Calculated properties

At the HSE06 hybrid DFT level, AlCo2Ge2 [P-3m1, trigonal] shows a bulk modulus B of 156 GPa.
According to optB86b-vdW, InNa3P2 [Ibam, orthorhombic] (remark: doubtful: it includes the strain energy of another functional's geometry) has a heat of formation of -0.37 eV atom⁻¹.
According to DFT (PBEsol), TaNbW2Mo8 [P-1] (+1.2% biaxial strain in the (100) plane) has a volume of 15.9 A^3/atom.
At the LDA (VWN) level, B1 chromium monocarbide shows a magnetic moment of 0.50 μ_B/atom.
According to HLE17, Al3Fe2Mn [P4/mmm, tetragonal] (at 12 GPa) has a computed energy gap of 0.00 eV.
According to r2SCAN meta-GGA, ZnMg2O3 [I4/mmm, tetragonal] (+0.8% uniaxial strain along [001]) has a ΔE vs. the undeformed cell of 0.395 meV per atom and a σ_uniaxial (tensile > 0) of 1.797 GPa.
At the DFT (PBEsol) level, FeSeS [Pmn21] (+2.25% shear strain between [010] and [001]) shows a lowest zone-centre optic mode frequency (negative when imaginary) of 164.3 cm⁻¹, an average κ_L at 300 K of 29.53 W/m-K and an average κ_L at 300 K (isotopically pure) of 32.95 W/m-K.
At the r2SCAN meta-GGA level, LiK2I2Br [Immm, orthorhombic] shows a theoretical density of 3.161 g/cm3, an average nearest-neighbor distance of 3.114 angstrom, a cell length a of 4.495 angstrom, a length of lattice vector b of 6.928 angstrom, a lattice constant c of 14.13 angstrom and an average nearest-neighbor distance at the 6-coordinate Li site of 3.179 angstrom.
According to r²SCAN+SOC, AgAuTiMg [F-43m, cubic] has a N(E) within ~0.2 eV of E_F of 0.581 states/eV per atom and an avg. Fermi velocity v_F of 3.682 10⁵ m/s.
According to HSE06 hybrid DFT, ScCu2Ga3 [P6/mmm] has a volume of 15.7 A^3/atom.
At the HSE06 hybrid DFT level, Ca2PtAuP2 [P-6m2] (+4.5% biaxial strain in the (001) plane, other dimensions held) shows a computed energy gap of 0.00 eV.
At the r2SCAN meta-GGA level, ZnO (zinc oxide) [P6_3mc, hexagonal] (remark: doubtful) shows a low-frequency dielectric constant of 9.2. Experimentally, ZnO (wurtzite, P63mc) has a static permittivity of 8.2 (clamped (constant strain), infrared reflectivity).
According to AM05, ZnTl2GeS4 [I-42m, tetragonal] has a volume of 23.4 A^3/atom.
At the HSE06 hybrid DFT level, 2H delafossite silver aluminate (+3% uniaxial strain along [0001]) shows a computed energy gap of 2.55 eV. Experimentally, unstrained AgAlO2 (orthorhombic β, Pna21) has a band gap of 2.95 eV.
At the DFT-LDA level, AlGaN2 [Pmmn, orthorhombic] (-2% biaxial strain in the (100) plane) shows a computed energy gap of 2.13 eV.
According to MS-PBEl, Ti2BC [Amm2, orthorhombic] has a N(E) within ~0.4 eV of E_F of 0.365 states/eV per atom.
According to DFT (PBEsol), PdZr2Hf [P4/mmm, tetragonal] has a N(E) within ~0.2 eV of E_F of 0.839 states/eV per atom, a polycrystalline shear modulus in the Voigt-Reuss-Hill approximation of 50.21 GPa, an E_VRH of 133.1 GPa, a c11 of 202.7 GPa, a c12 of 79.05 GPa and a c13 of 111.3 GPa.
At the WC level, PbBaSO6 [P312, trigonal] (remark: without LO-TO splitting) shows a top zone-centre optical mode of 674 cm⁻¹.
At the HSE06 hybrid DFT level, Zn3Cd2S2Se3 [Imm2, orthorhombic] (+0.5% biaxial strain in the (001) plane) shows a computed minimum direct band gap of 2.027 eV.
At the MN15 level, CsSrH2F [P4/mmm] (+3% biaxial strain in the (001) plane, other dimensions held) shows a computed energy gap of 5.16 eV.
At the DFT (PBEsol) level, Au3NbSe2Te2 [Cmm2] shows a polycrystalline transverse sound velocity of 1.518 km/s and a Debye temperature (elastic) of 165.4 K.
At the DFT (PBEsol) level, V4WNb [F-43m, cubic] shows a N(E) within ~0.2 eV of E_F of 0.516 states/eV per atom, a polycrystalline shear modulus in the Voigt-Reuss-Hill approximation of 83.43 GPa, an E_VRH of 222.9 GPa, a c11 of 334.4 GPa, a c12 of 171.9 GPa and a c44 of 84.92 GPa.
According to LAK, CuNi2Ta [I4/mmm, tetragonal] has a N(E) within ~0.2 eV of E_F of 0.741 states/eV per atom and an avg. Fermi velocity v_F of 1.685 10⁵ m/s.
At the DFT (PBEsol) level, Tl2GaZr [I4/mmm, tetragonal] (remark: without LO-TO splitting) shows a top zone-centre optical mode of 166 cm⁻¹.
According to PBE0+SOC, GaCuSeS [I2_12_12_1, orthorhombic] has a max. Γ phonon freq. (computed cell) of 342.8 cm⁻¹.
According to DFT (PBEsol), GaSb3N3As [P3m1, trigonal] (remark: without LO-TO splitting) has a top zone-centre optical mode of 547 cm⁻¹.
According to HSE06 hybrid DFT, Al2ZnW [I-4m2, tetragonal] has a heat of formation of -0.12 eV atom⁻¹.
According to DFT (PBEsol), Sn2Ru3Si [Cmmm, orthorhombic] has a lowest zone-centre optic mode frequency (negative when imaginary) of 55.56 cm⁻¹.
At the DFT (PBEsol) level, Y2Si2O7 (yttrium pyrosilicate) [Fd-3m, cubic] shows a bulk modulus B of 235 GPa. As measured, Y2Si2O7 (γ, P21/c) has a bulk modulus of 112 GPa (ceramic).
At the vdW-DF-C09 level, FeRhCu4 [Amm2] shows a magnetic moment of 0.53 μ_B/atom.
At the SevenNet-l3i5 (machine-learned potential) level, Ir2RhTa [P4/mmm, tetragonal] shows a lowest zone-centre optic mode frequency (negative when imaginary) of 83.75 cm⁻¹.
At the PET-OMAD-S (machine-learned potential) level, Na4Zn [I4/mmm] shows a lowest zone-centre optic mode frequency (negative when imaginary) of 51.99 cm⁻¹.